Simulation summary

tetragonal Au₄Si in I4̄2m, tetragonal / vdW-DF3-opt1 / V/N: 18 Å³ per atom
orthorhombic P₂S₃ in Pnma, orthorhombic / DFT-LDA / effective mass of electrons: 0.36 m₀
cubic Ba₂ScSbO₆ in Fm3̄m, cubic, +2.25% biaxial (001) strain at constant perpendicular cell length / N12 / E_strain: 13.90 meV atom⁻¹ / direction-averaged in-plane stress σip (positive for tension): 7.196 GPa
B2 CoAl, +2.4% shear deformation between [110] and [001] / vdW-DF-cx (remark: without LO-TO splitting) / highest phonon wavenumber at q = 0 (without LO–TO splitting): 357 cm-1
Cs2FCl in R-3m / HSE / calculated minimum direct band gap: 6.346 eV
tetragonal Ta₂V in P4/nmm, tetragonal / r²SCAN / density of states N(E) averaged over approximately EF ± 0.4 eV: 1.360 states/eV per atom
CrGe4 in Im-3m / PBEsol+SOC / net magnetic moment μ: 0.3 μB per atom
cubic Sr₂Ir in Fm3̄m, cubic / r²SCAN / dimensionless electron–phonon coupling λel-ph: 0.437 / electronic mean free path ℓ at 300 K: 4.518 nm
monoclinic CsKBe₂Br₆ in Cm, monoclinic / GW (G0W0 from HSE06) / calculated energy gap: 7.2 eV
Rb2BiSbO4 in C2 / r²SCAN / mh* (harmonic average over directions): 2.240 m₀ / highest zone-center phonon frequency of the computed cell: 611.3 cm-1 / enthalpy of mixing ΔH_mix from the C2/c end members RbSbO₂ and RbBiO₂: 0.104 meV atom⁻¹
tetragonal Rh₃ZnGa₂ in P4/mmm, tetragonal / r²SCAN / formation energy from the elements: -0.7 eV/atom
orthorhombic ZnGePAs in I2₁2₁2₁, orthorhombic / r²SCAN / crystallographic density Dx: 4.784 g/cm³ / mean nearest-neighbor separation: 2.375 Å / a-axis lattice constant: 5.535 Å / lattice parameter b: 5.574 Å / unit-cell edge length c: 10.98 Å / ⟨dNN⟩ (Zn site, 4-fold coordination): 2.405 Å
trigonal TiMo₃Si₂C₆ in P3m1, trigonal, under uniaxial strain of +1.5% in the [0001] direction, other dimensions fixed / r²SCAN / lowest optical phonon frequency at Γ (imaginary shown as negative): 50.92 cm-1
monoclinic Li₄AgAu₃Se₄ in C2/m, monoclinic / HSE (remark: doubtful: it relaxed to a cell whose proportions differ from the given one's by over 8%) / calculated minimum direct band gap: 2.440 eV / mh* (harmonic average over directions): 0.508 m₀ / VRH shear modulus G: 8.96 GPa / Young's modulus (Voigt–Reuss–Hill average): 24.56 GPa / Poisson's ratio (Hill): 0.371 / polycrystalline longitudinal sound velocity: 2.593 km s⁻¹
monoclinic Se₂S in C2, monoclinic / HSE06+D3 / calculated energy gap: 2.5 eV
rhombohedral Ba₂AgAs in R3̄m, rhombohedral / r²SCAN / effective mass of electrons: 0.34 m₀
tetragonal CsRbCa₂P₂ in P4mm, tetragonal / PET-OMat-S (machine-learned potential) / elastic stiffness constant C44: 5.94 GPa / Poisson's ratio (Hill): 0.290 / polycrystalline longitudinal sound velocity: 3.547 km s⁻¹ / transverse elastic wave velocity in the polycrystal: 1.928 km s⁻¹ / Debye temperature from elastic constants: 196.7 K
triclinic HgHBr in P1, triclinic / DFT-LDA / calculated energy gap: 1.6 eV
TiRhAl4 in Cmmm / HISS+SOC / density of states N(E) averaged over approximately EF ± 0.2 eV: 0.271 states/eV per atom
orthorhombic Sc₂Se₃ in Pnma, orthorhombic / SevenNet-l3i5 (machine-learned potential) / V/N: 22 Å³ per atom
trigonal Cd₂HgZnTe₄ in P3m1, trigonal, +6.75% shear deformation between [0001] and [112̄0] / HSE / calculated minimum direct band gap: 0.933 eV / E_strain: 6.614 meV atom⁻¹ / shearing stress: 0.926 GPa
NaKSeO4 in I-4 / r²SCAN / effective mass of electrons: 0.63 m₀
Ta3Nb3CN2 in P3m1 / r²SCAN / density of states N(E) averaged over approximately EF ± 0.2 eV: 0.404 states/eV per atom
Mn2CoAl in F-43m, +1.5% shear strain between [110] and [001] / GGA-PBEsol (remark: doubtful; without LO-TO splitting) / highest phonon wavenumber at q = 0 (without LO–TO splitting): 388 cm-1